* clean Ir(111) surface, surface Ir atom (bonded to H and 9 Ir, and to C of the adsorbate; level with the adsorbate-free surface's top heavy atom) beside intact adsorbed RuCp2, surface coverage 0.98 nm⁻²: RPBE ΔSCF on r2SCAN+rVV10 geometries (remark: its lab check passed, but had no case like this; partly dissociated, with a bond stretched by over 18%; at best metastable, as a reacted form is lower) core-level Ir 4f7/2 binding energy (from the Fermi level, calibrated to one measured line) 60.53 eV, core-level Ir 4f7/2 binding-energy shift (relative to the substrate's own line) -0.28 eV